formula; functional; remark; thermochemical threshold at 0 K [eV]
reaction NiCl2(PH3)(g) + e⁻ → NiCl2(g) + PH3⁺(g) + 2e⁻; CCSD(T)//ωB97X-D3(BJ); not checked against measurements; 10.61